Compound  Symmetry  Method  Remark  Result
ScLiCs₂Cl₆  R3̄m  r2SCAN+rVV10  -  ⟨V_Bader⟩(Cs) 35.6 Å3; ⟨V_Bader⟩(Li) 3.6 Å3; ⟨V_Bader⟩(Sc) 9.5 Å3; ⟨V_Bader⟩(Cl) 30.7 Å3
Sn₄CuIr₃Sr₂  P4̄m2  DFT (r2SCAN)  -  ρ 9.56 g/cm^3
Pd₃RuY₄  P4/mmm  DFT (r2SCAN)  metallic, and in good metals electrons carry most of the heat  K/μ 2.58; v_l 4.47 km/s; transverse sound velocity 2.26 km/s; mean sound velocity v_m 2.53 km/s; θ_D 274 K; minimum lattice thermal conductivity 0.66 W/(m K)
Cu₂KCl₄  Fddd  r2SCAN+U+rVV10  -  3p-projected electron count per K site in the occupied bands 6.0; occupied K 3p band center relative to the Fermi level -13.05 eV; 3d-projected electron count per Cu site in the occupied bands 9.6; occupied Cu 3d band center relative to the Fermi level -3.21 eV; 3p-projected electron count per Cl site in the occupied bands 5.6; occupied Cl 3p band center relative to the Fermi level -3.63 eV
Au₃V₂Ta₄C₃  C2/c  DFT (r2SCAN)  -  average Ta Bader charge 1.62 e; average V Bader charge 1.32 e; average Au Bader charge -1.04 e; average C Bader charge -2.00 e
sodium tetratellurite  P1̄  DFT (r2SCAN)  -  r2SCAN-calculated gap in the absence of spin-orbit effects 3.51 eV
In₂Pt₉Ti  P4/mmm  DFT (r2SCAN)  -  ε″ (interband, 0.5 eV) 30; ε″ (interband, 0.75 eV) 41; ε″ (interband, 1 eV) 35; ε″ (interband, 1.25 eV) 36; ε″ (interband, 1.5 eV) 40; ε″ (interband, 2 eV) 43
C₁₈H₁₄O₂S₂  P1̄  r2SCAN+rVV10  -  effective electron mass at 15° to the b* axis 0.66 m_0; electron effective mass at 6° from the normal to the bc plane 2.9 m_0; electron effective mass at 12° from the c axis 11 m_0
LaHfNi2Si2  P-3m1  DFT (r2SCAN)  -  average imaginary part of the interband relative permittivity (800–2500 nm) 21
SnNiSc  Pnma  DFT (r2SCAN)  -  elastic constant C11 156 GPa; elastic constant C12 54.1 GPa; elastic constant C13 67.9 GPa; elastic constant C22 176 GPa; elastic constant C23 123 GPa; elastic constant C33 181 GPa
CsRbB₂F₈  R3̄m  DFT (r2SCAN)  -  effective mass of electrons in the (001) plane 0.59 m_0; electron effective mass along c 0.55 m_0
Rh₅Ni₂Fe  I4/mmm  DFT (r2SCAN)  -  shear modulus G 114 GPa; elastic modulus (E) 294 GPa; Poisson's ratio (μ) 0.29; ρ 11.1 g/cm^3; K 237 GPa; Ranganathan–Ostoja-Starzewski anisotropy index 0.67